Simulation summary

| Crystal | Space group | System | Functional | Remark | Result |
|---|---|---|---|---|---|
| diamond (carbon) | - | silver at a substitutional site, μ_tot(q = 0) = 3 μB, μ_tot(q = -1) = 2 μB | HSE06 | the spin is unsure; such values missed their lab check | Franck–Condon relaxation energy in charge state 0 after a vertical transition from charge state -1 0.15 eV; Huang–Rhys factor S for relaxation in charge state 0 from the geometry of charge state -1 3.9; effective phonon frequency ħΩ for charge state 0 in the 0/-1 configuration coordinate diagram 37 meV; Franck–Condon relaxation energy in charge state -1 after a vertical transition from charge state 0 0.12 eV; Huang–Rhys factor S for relaxation in charge state -1 from the geometry of charge state 0 3.5; effective phonon frequency ħΩ for charge state -1 in the 0/-1 configuration coordinate diagram 35 meV |
| wurtzite aluminium nitride | P6_3mc | strontium-for-aluminum substitution, μ_tot(q = +2) = 3 μB, μ_tot(q = +1) = 2 μB, q = +1 in a metastable atomic configuration | DD-r2SCAN | the spin is unsure; such values missed their lab check | Franck–Condon relaxation energy in charge state +2 after a vertical transition from charge state +1 0.84 eV; Huang–Rhys factor S for relaxation in charge state +2 from the geometry of charge state +1 18; effective phonon frequency ħΩ for charge state +2 in the +2/+1 configuration coordinate diagram 38 meV; Franck–Condon relaxation energy in charge state +1 after a vertical transition from charge state +2 0.83 eV; Huang–Rhys factor S for relaxation in charge state +1 from the geometry of charge state +2 17; effective phonon frequency ħΩ for charge state +1 in the +2/+1 configuration coordinate diagram 40 meV |
| beta-trisilicon tetranitride | - | complex of a magnesium-for-silicon substitution and a hafnium-for-silicon substitution, μ_tot(q = -1) = 1 μB, μ_tot(q = -2) = 0 μB | r2SCAN | from an extrapolated curve; such values missed their lab check | Franck–Condon relaxation energy in charge state -1 after a vertical transition from charge state -2 0.58 eV; Huang–Rhys factor S for relaxation in charge state -1 from the geometry of charge state -2 10 |
| 4H-SiC | P63mc | S on C's site next to interstitial N, on the hexagonal site of C, net spin 0 μB at charge +1 and 1 μB at charge 0, in a metastable form at charge 0 | HSE06 | one charge is never the lowest (negative U); from an extrapolated curve; such values missed their lab check | Franck–Condon relaxation energy in charge state 0 after a vertical transition from charge state +1 0.38 eV; Huang–Rhys factor S for relaxation in charge state 0 from the geometry of charge state +1 7.7 |
| tetragonal germanium oxide | - | germanium vacancy, μ_tot(q = 0) = 2 μB, μ_tot(q = -1) = 1 μB | HSE06 | the same atoms are lower as another defect; such values missed their lab check | Franck–Condon relaxation energy in charge state 0 after a vertical transition from charge state -1 1.06 eV; Huang–Rhys factor S for relaxation in charge state 0 from the geometry of charge state -1 23; effective phonon frequency ħΩ for charge state 0 in the 0/-1 configuration coordinate diagram 38 meV; Franck–Condon relaxation energy in charge state -1 after a vertical transition from charge state 0 1.33 eV; Huang–Rhys factor S for relaxation in charge state -1 from the geometry of charge state 0 28; effective phonon frequency ħΩ for charge state -1 in the 0/-1 configuration coordinate diagram 42 meV |
| beta-gallia | C2/m | selenium-for-oxygen substitution, on O bonded to 3 Ga at 1.91 Å on average, magnetization 1 μB per cell at charge +1 and 0 μB per cell at charge 0 | HSE06 | one charge is never the lowest (negative U); such values missed their lab check | Franck–Condon relaxation energy in charge state +1 after a vertical transition from charge state 0 0.93 eV; Huang–Rhys factor S for relaxation in charge state +1 from the geometry of charge state 0 27; effective phonon frequency ħΩ for charge state +1 in the +1/0 configuration coordinate diagram 27 meV; Franck–Condon relaxation energy in charge state 0 after a vertical transition from charge state +1 1.12 eV; Huang–Rhys factor S for relaxation in charge state 0 from the geometry of charge state +1 31; effective phonon frequency ħΩ for charge state 0 in the +1/0 configuration coordinate diagram 30 meV |
| alpha-gallium mononitride | - | complex of a gallium vacancy and a zinc-for-gallium substitution, μ_tot(q = +1) = 1 μB, μ_tot(q = 0) = 0 μB | r2SCAN | the same atoms are lower as another defect; such values missed their lab check | Franck–Condon relaxation energy in charge state +1 after a vertical transition from charge state 0 0.38 eV; Huang–Rhys factor S for relaxation in charge state +1 from the geometry of charge state 0 9.3; effective phonon frequency ħΩ for charge state +1 in the +1/0 configuration coordinate diagram 30 meV; Franck–Condon relaxation energy in charge state 0 after a vertical transition from charge state +1 0.50 eV; Huang–Rhys factor S for relaxation in charge state 0 from the geometry of charge state +1 11; effective phonon frequency ħΩ for charge state 0 in the +1/0 configuration coordinate diagram 36 meV |
| monoclinic hafnium dioxide | P2_1/c | complex of lithium at an interstitial site and a strontium-for-hafnium substitution, μ_tot(q = 0) = 1 μB, μ_tot(q = -1) = 0 μB, q = -1 in a metastable atomic configuration | HISS | one charge is never the lowest (negative U); such values missed their lab check | Franck–Condon relaxation energy in charge state 0 after a vertical transition from charge state -1 1.47 eV; Huang–Rhys factor S for relaxation in charge state 0 from the geometry of charge state -1 53; effective phonon frequency ħΩ for charge state 0 in the 0/-1 configuration coordinate diagram 24 meV; Franck–Condon relaxation energy in charge state -1 after a vertical transition from charge state 0 1.80 eV; Huang–Rhys factor S for relaxation in charge state -1 from the geometry of charge state 0 63; effective phonon frequency ħΩ for charge state -1 in the 0/-1 configuration coordinate diagram 25 meV |